| Formula | Case | Theory | Remark | Result |
|---|---|---|---|---|
| aqueous-phase scission of the tungsten–oxygen bond in WO2(OH)-OWO2OH (a molecular model for WO3) by the F⁻ ion | 1 explicit waters added, 1 mol/L etchant, incoming group attaches to the metal first | PBE0-D3(BJ)/SMD//B3LYP-D4 | this method missed its lab check; the change with temperature is unreliable; rough, as its top isn't a saddle; the metal has fewer neighbors than in many solids, so may react far more easily than its film; the metal may hold too few waters; with so few waters the barrier may be far off; ωB97M-V's barriers on metals are below measured ones; forms with a further bridge, which can be much lower, were left out | log10 of the Eyring rate per bond in s⁻¹ (80 °C, 1 mol/L of etchant) 7.7 |
| aqueous-phase Ge–O bond cleavage by H2O in the Ge(OH)3-OSiH3 model cluster for the oxide of SiGe | 6 additional explicit water molecules, pure water, associative mechanism | PBE0-D3(BJ)/SMD//B3LYP-D4 | this method missed its lab check; the change with temperature is unreliable | log10 of the Eyring rate per bond in s⁻¹ (80 °C, in pure water) 5.0; log10 of the Eyring rate per bond in s⁻¹ (160 °C, in pure water) 4.3 |
| aqueous oxidation of the Si-H bond of SiH(CH3)2-H (a cluster model of hydrogen-rich SiC or SiCO) by peracetic acid | etchant conc. 1 M, single-step oxidation, 3 added explicit H₂O | LC-ωPBE-D3(BJ)/SMD//B3LYP-D4 | this method missed its lab check; the change with temperature is unreliable; B3LYP-D4 and ωB97M-V disagree, so the saddle may be misplaced | log10 of the Eyring rate per bond in s⁻¹ (80 °C, 1 mol/L of etchant) -11.5 |
| aqueous-phase Si-N cleavage by HF + HCl in Si(OH)2F-NHSiH3 (SiN cluster model) | 3 additional explicit water molecules, 1 M preassociated etchant, associative pathway | ωB97M-V/C-PCM//B3LYP-D4 | this method missed its lab check; the change with temperature is unreliable; ωB97M-V's Si-N barriers are far below those from measured etch rates | log10 of the Eyring rate per bond in s⁻¹ (80 °C, 1 mol/L of preassociated etchant) 6.9 |
| HF2⁻ attack on a Hf(OH)3-OHf(OH)3 cluster representing HfO2 with Hf–O bond rupture in aqueous medium | 4 additional explicit water molecules, 1 M etchant, pathway in which the metal first binds the incoming group | r²SCAN-D4/SMD//B3LYP-D4 | this method missed its lab check; the change with temperature is unreliable; the metal has fewer neighbors than in many solids, so may react far more easily than its film; the metal may hold too few waters; ωB97M-V's barriers on metals are below measured ones; forms with a further bridge, which can be much lower, were left out | log10 of the Eyring rate per bond in s⁻¹ (80 °C, 1 mol/L of etchant) 5.3 |
| aqueous-phase reaction of Si(OH)3-OH with water that breaks the Si–O bond | 1 extra explicit H2O, pure water with no added etchant, stepwise via adduct | PBE0-D3(BJ)/SMD//B3LYP-D4 | this method missed its lab check; the change with temperature is unreliable | log10 of the Eyring rate per bond in s⁻¹ (80 °C, in pure water) -3.5; log10 of the Eyring rate per bond in s⁻¹ (160 °C, in pure water) -2.0 |
| aqueous-phase HF2⁻ attack cleaving the Nb–N linkage of the NbO(OH)2-NHNbO(OH)2 cluster representing an oxidized niobium nitride surface | 3 additional explicit water molecules, 1 M etchant, pathway in which the metal first binds the incoming group | ωB97M-V/SMD//B3LYP-D4 | this method missed its lab check; the change with temperature is unreliable; the vibrations don't confirm a saddle; the metal has fewer neighbors than in many solids, so may react far more easily than its film; the metal may hold too few waters; ωB97M-V's barriers on metals are below measured ones; forms with a further bridge, which can be much lower, were left out | log10 of the Eyring rate per bond in s⁻¹ (80 °C, 1 mol/L of etchant) 7.8 |
| aqueous cleavage of the Si-Ge bond of SiH-Ge at a corner of a ten-atom cage cut from silicon and capped with H, as on a (111) face, with Si elsewhere (a cluster model of SiGe) by HF2⁻ | with 3 extra explicit water molecules and 1 M etchant, via an associative route | r²SCAN-D4/SMD//B3LYP-D4 | this method missed its lab check; the change with temperature is unreliable; rough, as its top isn't a saddle; ωB97M-V's barriers for Ge and SiGe are far above those from measured etch rates | log10 of the Eyring rate per bond in s⁻¹ (80 °C, 1 mol/L of etchant) -2.6 |
| Ge–Si bond oxidation reaction between Ge(SiH3)3-SiH3 (cluster representation of SiGe) and the aqueous H2O2/HCl system | one-step oxidation mechanism, with 3 additional explicit waters, etchant as a preformed complex at 1 M | PBE0-D3(BJ)/SMD//B3LYP-D4 | this method missed its lab check; the change with temperature is unreliable; ωB97M-V's barriers for Ge and SiGe are far above those from measured etch rates | log10 of the Eyring rate per bond in s⁻¹ (80 °C, 1 mol/L of preassociated etchant) -6.5 |
| Si-O bond cleavage in Si(OH)3-OH by H3PO4 in aqueous solution | no added explicit waters, c(etchant) = 1 mol dm⁻³, via an associative pathway | ωB97M-V/C-PCM//B3LYP-D4 | this method missed its lab check; the change with temperature is unreliable | log10 of the Eyring rate per bond in s⁻¹ (80 °C, 1 mol/L of etchant) 2.6; log10 of the Eyring rate per bond in s⁻¹ (160 °C, 1 mol/L of etchant) 2.9 |
| Mo–O bond cleavage in MoO2(OH)-OMoO2OH (a cluster model of MoO3) by NH3 in aqueous solution | 3 additional explicit water molecules, 1 M etchant, pathway in which the metal first binds the incoming group | r²SCAN-D4/SMD//B3LYP-D4 | this method missed its lab check; B3LYP-D4 and ωB97M-V disagree, so the saddle may be misplaced; the metal has fewer neighbors than in many solids, so may react far more easily than its film; the metal may hold too few waters; ωB97M-V's barriers on metals are below measured ones; forms with a further bridge, which can be much lower, were left out | log10 of the Eyring rate per bond in s⁻¹ (25 °C, 1 mol/L of etchant) -1.2 |
| Si–O bond cleavage in Si(OH)2F-OSiH3 (a cluster model of SiO2) by HF in aqueous solution | with 2 extra explicit water molecules and 1 M etchant, via an associative route | LC-ωPBE-D3(BJ)/SMD//B3LYP-D4 | this method missed its lab check; the change with temperature is unreliable | log10 of the Eyring rate per bond in s⁻¹ (80 °C, 1 mol/L of etchant) 3.7 |
| HF2⁻ attack on SiH(OH)2-H in water leading to Si–H cleavage | with 3 extra explicit water molecules and 1 M etchant, via an associative route | DLPNO-CCSD(T)/CBS//B3LYP-D4 plus ωB97M-V/SMD solvation | this method missed its lab check; the change with temperature is unreliable | log10 of the Eyring rate per bond in s⁻¹ (80 °C, 1 mol/L of etchant) 2.8 |
| GeH(GeH3)2-H + Cl2 reaction (Ge–H oxidation, aqueous, Ge cluster model) | etchant conc. 1 M, single-step oxidation, 3 added explicit H₂O | ωB97M-V/C-PCM//B3LYP-D4 | this method missed its lab check; the change with temperature is unreliable; rough, as its top isn't a saddle; ωB97M-V's barriers for Ge and SiGe are far above those from measured etch rates | log10 of the Eyring rate per bond in s⁻¹ (80 °C, 1 mol/L of etchant) 5.0 |
| aqueous cleavage of the Si-N bond of Si(OSi(OH)3)(OH)2-NHSiH3 (a cluster model of nitride with silica on it) by HO2⁻ (keeping its O-O bond) | with 3 extra explicit water molecules and 1 M etchant, via an associative route | PBE0-D3(BJ)/SMD//B3LYP-D4 | this method missed its lab check; the change with temperature is unreliable; ωB97M-V's Si-N barriers are far below those from measured etch rates | log10 of the Eyring rate per bond in s⁻¹ (80 °C, 1 mol/L of etchant) 6.2 |
| aqueous cleavage of the Si-O bond of Si(OH)3-OPO(OH)2 (a cluster model of phosphosilicate glass) by OH⁻ with N(CH3)4⁺ | 3 additional explicit water molecules, 1 M preassociated etchant, associative pathway | PBE0-D3(BJ)/SMD//B3LYP-D4 | this method missed its lab check; the change with temperature is unreliable | log10 of the Eyring rate per bond in s⁻¹ (80 °C, 1 mol/L of preassociated etchant) 4.5 |